First-principles data

According to r2SCAN+U and HSE06, MgInMoF6 (space group P-31c) has an electronic permittivity of 2.46, an ionic permittivity of 7.94, a refractive index of 1.57, a birefringence of 0.004, a reflectance below the gap of 0.049 and an electronic polarisability of 11.9 Å³ per formula unit.
At the DFT-r2SCAN level, Al2CO (aluminum monoxycarbide) (space group Pna21) shows a calculated band gap of 3.3 eV.
At the r2SCAN + spin-orbit coupling level, holes in Na2PdP2O7 (space group C2/c) (remark: The holes are so heavy that they may hop rather than move in bands, which the calculation assumes) shows a highest power factor over relaxation time (300 K) of 12 ×10¹⁰ W/(m K² s), a highest power factor over relaxation time (600 K) of 13 ×10¹⁰ W/(m K² s) and a highest power factor over relaxation time (900 K) of 12 ×10¹⁰ W/(m K² s).
At the DFT-r2SCAN level, TbPO4 (space group I41/amd) (at 300 K) shows a median free path (heat carriers) of 74 nm, a median speed (heat carriers) of 3.5 km/s and a median lifetime (heat carriers) of 21 ps.
According to r2SCAN + spin-orbit coupling, holes in Mg2TiO4 (space group P4122) (remark: The holes are so heavy that they may hop rather than move in bands, which the calculation assumes) has a highest power factor over relaxation time (300 K) of 16 ×10¹⁰ W/(m K² s), a highest power factor over relaxation time (600 K) of 20 ×10¹⁰ W/(m K² s) and a highest power factor over relaxation time (900 K) of 21 ×10¹⁰ W/(m K² s).
At the DFT-r2SCAN level, NaErO2 (space group C2/c) shows a static dielectric constant of 15.
According to r2SCAN+U, Mg2InWO6 (space group P1) has an isochoric specific heat at 298 K of 0.426 J/(g K).
At the DFT-r2SCAN level, Ba2Gd(BO3)2Cl (space group P21/m) (T = 300 K) shows a cubic forces at classical thermal displacements percent of harmonic of 14, a four phonon percent of heat carrying phonons scattering of 15 and a tunnelling percent of conductivity of 25.
According to DFT-r2SCAN, MgZnPtO4 (space group Imma) has a strongest infrared line of 545 cm-1, a strongest infrared line's intensity of 1026 km/mol, a total infrared intensity of 3398 km/mol and a highest polar longitudinal frequency of 687 cm-1.
At the DFT-r2SCAN level, NaCdPO4 (sodium cadmium phosphate) (space group Pnma) (T = 600 K) shows a frequency below which heat is carried in 100 nm grains (50%) of 61 cm-1 and a frequency below which heat is carried in 100 nm grains (90%) of 237 cm-1.
At the DFT-r2SCAN level, NaCdSbS3 (space group C2/c) (remark: without LO-TO splitting) shows a highest zone-center phonon of 337 cm⁻¹.
At the HSE06 + spin-orbit coupling level, Sr3Ga2P4 (space group C2/c) shows a undoped Seebeck coefficient with scattering by density of states (900 K) of 751 μV/K.
According to DFT-r2SCAN, phenakite-type beryllium phosphorus nitride (T = 600 K) has a cubic forces at classical thermal displacements percent of harmonic of 15, a four phonon percent of heat carrying phonons scattering of 4 and a tunnelling percent of conductivity of 3.
At the r2SCAN+rVV10 and r2SCAN level, iodargyrite (silver(I) iodide) shows a strongest infrared line of 104 cm-1, a strongest infrared line's intensity of 45.6 km/mol, a total infrared intensity of 69.9 km/mol and a highest polar longitudinal frequency of 121 cm-1. In experiments on it, the zone-centre LO phonon is 124 cm⁻¹ (β, wurtzite, single crystal, E1).
At the r2SCAN and r2SCAN+rVV10 level, ordered AgAlTe1.5S0.5 (space group C2) shows a highest polar longitudinal frequency of 434 cm-1.
According to r2SCAN+U, CdCo2F6 (space group P-31m) (T = 300 K) has a frequency below which heat is carried (50%) of 57 cm-1 and a frequency below which heat is carried (90%) of 150 cm-1.